We ran r2SCAN+D3(BJ)-ATM on monoclinic Cu<sub>2</sub>ScYTe<sub>4</sub> (P2/m, monoclinic) and found that its cell volume per atom is 27 Å3/atom.